First-principles data

a regular Ga-O bond near the interface of amorphous Al2O3 on amorphous In3GaZn2O8, 0.4 Å into the amorphous Al2O3 from interface 1, total charge 0, reaction: Ga-O + H2 → Ga-H + H-O
functional: r2SCAN+rVV10
remark: one path at one site in one model; not checked against measurements
E_IS − E(site⁰) − E(H2, gas): 0.16 eV
saddle-point energy relative to the neutral site and H2 at infinite separation: 1.59 eV
final-state energy relative to the isolated neutral site and gas-phase H2: 1.42 eV

a regular Hf-O bond near the interface of amorphous HfO2 on amorphous In2O3, 1.5 Å into the amorphous HfO2 from interface 2, total charge 0, reaction: among the atoms of Hf-O + H2, a step that breaks In-O, In-O, In-O, In-O, In-O, O-Hf and H-H and forms In-O, In-O, In-O, In-O, In-O, In-O, In-O, O-H and O-H
functional: DFT-HSE06
remark: one path at one site in one model; an end point may not be fully relaxed; may include a change elsewhere in the stack; not checked against measurements
E_IS − E(site⁰) − E(H2, gas): 0.74 eV

regular Si-O bond near the interface of nitrided SiO2 on Si(001), 0.9 Å into the amorphous SiO2 from interface 1, total charge 0, reaction: among the atoms of Si-O + H2, a step that breaks H-H and forms Si-H and O-H
functional: HISS
remark: one path at one site in one model; not checked against measurements
E_IS − E(site⁰) − E(H2, gas): 0.02 eV
final-state energy relative to the isolated neutral site and gas-phase H2: 2.40 eV

regular Hf–O bond near the interface between amorphous InGaZnO4 and amorphous HfO2 on top of it, 2.3 Å into the amorphous HfO2 from interface 1, total charge 0, reaction: Hf-O + H2 → Hf-H + H-O
functional: RPBE
remark: one path at one site in one model; not checked against measurements
E_IS − E(site⁰) − E(H2, gas): 1.92 eV
saddle-point energy relative to the neutral site and H2 at infinite separation: 2.28 eV
final-state energy relative to the isolated neutral site and gas-phase H2: 1.98 eV

oxygen vacancy (V_O) in the vicinity of the Al2O3/Al0.25Ga0.75N(0001) interface, 0.8 Å into the amorphous Al2O3 from interface 1, the Ga face, (0001), of Al0.25Ga0.75N against Al2O3, total charge 0, reaction: the O vacancy + H2 → 2 H on its cations
functional: HISS
remark: one path at one site in one model; an end point may not be fully relaxed; not checked against measurements
E_IS − E(site⁰) − E(H2, gas): 0.90 eV

oxygen vacancy near the a-SiO2/a-InGaZnO4 interface (model 2), 1.8 Å into the amorphous SiO2 from interface 1, total charge 0, reaction: Si-Si + H2 → Si-H + H-Si
functional: DFT-HSE06
remark: one path at one site in one model; may include a change elsewhere in the stack; not checked against measurements
E_IS − E(site⁰) − E(H2, gas): 0.17 eV
saddle-point energy relative to the neutral site and H2 at infinite separation: 1.78 eV
final-state energy relative to the isolated neutral site and gas-phase H2: -1.63 eV

regular Ga–O bond near the interface between amorphous InGa3Zn2O8 and amorphous Al2O3 on top of it, 1.3 Å into the amorphous Al2O3 from interface 1, total charge 0, reaction: among the atoms of Ga-O + H2, a step that breaks H-H and forms O-H and Al-H
functional: RPBE
remark: one path at one site in one model; not checked against measurements
E_IS − E(site⁰) − E(H2, gas): 1.55 eV
final-state energy relative to the isolated neutral site and gas-phase H2: 2.38 eV

regular Si-N bond near the interface of nitrided SiO2 on 4H-SiC(11-20), 0.8 Å into the 4H-SiC from interface 1, total charge 0, reaction: Si-N + H2 → Si-H + H-N
functional: HISS
remark: one path at one site in one model; not checked against measurements
E_IS − E(site⁰) − E(H2, gas): 0.26 eV
saddle-point energy relative to the neutral site and H2 at infinite separation: 2.39 eV
final-state energy relative to the isolated neutral site and gas-phase H2: 1.23 eV

regular Hf-O bond near the interface of amorphous HfO2 on monolayer MoS2, 2.1 Å into the amorphous HfO2 from interface 1, total charge 0, reaction: Hf-O + H2 → Hf-H + H-O
functional: RPBE
remark: one path at one site in one model; not checked against measurements
E_IS − E(site⁰) − E(H2, gas): 0.94 eV
saddle-point energy relative to the neutral site and H2 at infinite separation: 1.47 eV
final-state energy relative to the isolated neutral site and gas-phase H2: 1.36 eV

regular Al–O bond near the interface between amorphous Al2O3 and amorphous HfO2 on top of it, 1.3 Å into the amorphous Al2O3 from interface 1, total charge 0, reaction: Al-O + H2 → Al-H + H-O
functional: HISS
remark: one path at one site in one model; the bonds that change differ from those named; not checked against measurements
E_IS − E(site⁰) − E(H2, gas): 0.83 eV
saddle-point energy relative to the neutral site and H2 at infinite separation: 2.20 eV
final-state energy relative to the isolated neutral site and gas-phase H2: 1.59 eV

vacant O site near the interface of amorphous Al2O3 on bixbyite-phase In2O3(001), 0.0 Å into the amorphous Al2O3 from interface 2, total charge 0, reaction: the O vacancy + H2 → 2 H on its cations
functional: HISS
remark: one path at one site in one model; not checked against measurements
E_IS − E(site⁰) − E(H2, gas): 0.95 eV
saddle-point energy relative to the neutral site and H2 at infinite separation: 1.36 eV
final-state energy relative to the isolated neutral site and gas-phase H2: 0.53 eV

O vacancy near the interface of orthorhombic Hf0.5Zr0.5O2(100) on amorphous SiO2, 0.7 Å into the orthorhombic Hf0.5Zr0.5O2 from interface 1, total charge 0, reaction: the O vacancy + H2 → 2 H on its cations
functional: RPBE
remark: one path at one site in one model; the start was held apart, and is no minimum; the H2 is bound to the site; not checked against measurements
E_IS − E(site⁰) − E(H2, gas): 0.99 eV

regular Si-N bond near the interface of Si2N2O on Si(001), 2.2 Å into the amorphous Si2N2O from interface 1, total charge 0, reaction: Si-N + H2 → Si-H + H-N
functional: DFT-HSE06
remark: one path at one site in one model; not checked against measurements
E_IS − E(site⁰) − E(H2, gas): 0.77 eV
saddle-point energy relative to the neutral site and H2 at infinite separation: 1.66 eV
final-state energy relative to the isolated neutral site and gas-phase H2: -0.12 eV

a regular Si-O bond near the interface of SiO2 on GaN(1-100), 1.3 Å into the amorphous SiO2 from interface 1, total charge 0, reaction: Si-O + H2 → Si-H + H-O
functional: RPBE
remark: one path at one site in one model; not checked against measurements
E_IS − E(site⁰) − E(H2, gas): 0.53 eV
saddle-point energy relative to the neutral site and H2 at infinite separation: 3.21 eV
final-state energy relative to the isolated neutral site and gas-phase H2: 1.94 eV

regular Al-O bond near the interface of Al2O3 on As-terminated In0.5Ga0.5As(001), 1.0 Å into the amorphous Al2O3 from interface 1, the upper As-terminated (001) face of In0.5Ga0.5As against Al2O3, total charge 0, reaction: Al-O + H2 → Al-H + H-O
functional: r2SCAN+rVV10
remark: one path at one site in one model; the bonds that change differ from those named; not checked against measurements
E_IS − E(site⁰) − E(H2, gas): 0.01 eV
saddle-point energy relative to the neutral site and H2 at infinite separation: 2.22 eV
final-state energy relative to the isolated neutral site and gas-phase H2: 1.93 eV

a regular Hf-O bond near the interface of HfO2/nitrided SiO2 on Si(001), 1.1 Å into the amorphous SiO2 from interface 2, the first interface of SiO2 with HfO2, total charge 0, reaction: Hf-O + H2 → Hf-H + H-O
functional: DFT-HSE06
remark: one path at one site in one model; the bonds that change differ from those named; an end point may not be fully relaxed; not checked against measurements
E_IS − E(site⁰) − E(H2, gas): 0.13 eV
saddle-point energy relative to the neutral site and H2 at infinite separation: 2.48 eV
final-state energy relative to the isolated neutral site and gas-phase H2: 1.71 eV